DFT results

Crystal	Space group	Functional	Cell volume per atom [Å³/atom]
TiCrAl6	P4/mmm	PET-OMat-S (machine-learned potential)	15.1
Eu2Pt	Fm-3m	r2SCAN meta-GGA	29.8
ordered In0.625Ga0.375Se0.875S0.125	P3m1	HSE06+D3	27.7
K2MgPbI6	Fm-3m	DFT (PBEsol)	43.0